Calculated properties

[PBEsol+U] Cd2MgO2S2Zn in Pm (remark: doubtful: it includes the strain energy of another functional's geometry): enthalpy of mixing ΔH_mix from the Pm end members MgCd2ZnO4 and MgCd2ZnS4 = 3.478 meV/atom
[TPSS] Cd2MgO3SZn in Pm (remark: doubtful: it includes the strain energy of another functional's geometry): enthalpy of mixing ΔH_mix from the Pm end members MgCd2ZnO4 and MgCd2ZnS4 = -2.408 meV/atom